TaWS3Se, 2D sheet
functional: DFT-PBEsol
remark: doubtful
electronic density of states near the Fermi level (within about 0.4 eV): 0.453 states/eV per atom

tetragonal calcium titanium ruthenium oxide Ca2TiRuO6 in P4/mmm, No. 123
functional: RPBE+U
electronic density of states near the Fermi level (within about 0.4 eV): 0.330 states/eV per atom

tetragonal Y-Fe-Al compound YFe4Al8 in I4/mmm, No. 139, neutral vacancy on the Al sublattice (VAl) (14-fold site), 26-atom simulation cell
functional: DFT-PBE
electronic density of states near the Fermi level (within about 0.4 eV): 0.637 states/eV per atom
spin polarisation near the Fermi level: -32.30 %
M_tot per cell: 10.98 Bohr magnetons
highest spin moment of any atom: 1.578 Bohr magnetons

orthorhombic cobalt tungsten molybdenum silicide CoWMo2Si8 in Immm, No. 71
functional: DFT (r2SCAN)
electronic density of states near the Fermi level (within about 0.4 eV): 0.278 states/eV per atom

monoclinic cobalt platinum silicide CoPtSi4 in C2/m, No. 12
functional: DFT-PBE
electronic density of states near the Fermi level (within about 0.4 eV): 0.204 states/eV per atom

beta-diniobium nitride in P-31m, No. 162
functional: PW91
electronic density of states near the Fermi level (within about 0.4 eV): 0.417 states/eV per atom

SnSi3 in I-42d
functional: DFT-PBE
electronic density of states near the Fermi level (within about 0.4 eV): 0.385 states/eV per atom

rhombohedral Ti2CO in R-3m, No. 166
functional: DFT-PBE
electronic density of states near the Fermi level (within about 0.4 eV): 0.393 states/eV per atom

cubic La-Pt-In compound LaPt4In in F-43m, No. 216
functional: DFT-PBEsol
electronic density of states near the Fermi level (within about 0.4 eV): 0.441 states/eV per atom

hexagonal tungsten molybdenum nitride WMoN2 in P6_3/mmc, No. 194, S dopant on a N site (SN), 1 out of 16
functional: DFT-PBEsol
electronic density of states near the Fermi level (within about 0.4 eV): 0.407 states/eV per atom

trigonal Ta2CN in P3m1, No. 156, O dopant on a N site (ON), 25% O-doped, under -3% (0001) epitaxial strain
functional: DFT-PBE
electronic density of states near the Fermi level (within about 0.4 eV): 0.458 states/eV per atom

RuCo5Al6 in P4/mmm, Mn substituting for Co (site 1 of 3), 1 in 10
functional: DFT-PBE
electronic density of states near the Fermi level (within about 0.4 eV): 0.483 states/eV per atom
spin polarisation near the Fermi level: -21.95 %
M_tot per cell: 1.978 Bohr magnetons
highest spin moment of any atom: 2.161 Bohr magnetons

hexagonal NbMo2CN2 in P-6m2, No. 187, B dopant on a C site (BC), 1 out of 4
functional: DFT-PBEsol
electronic density of states near the Fermi level (within about 0.4 eV): 0.209 states/eV per atom

HfZr3 in P-6m2, neutral Zr-on-Hf antisite, 36-atom cell
functional: DFT-PBEsol
electronic density of states near the Fermi level (within about 0.4 eV): 1.042 states/eV per atom

TlGaSeTe, As substituting for Te in a sheet, 11.1% As
functional: DFT-PBEsol
electronic density of states near the Fermi level (within about 0.4 eV): 0.122 states/eV per atom

rhombohedral TiZrCN in R3m, No. 160, neutral vacancy on the Ti sublattice (VTi), 28-atom simulation cell
functional: DFT (LDA)
electronic density of states near the Fermi level (within about 0.4 eV): 0.218 states/eV per atom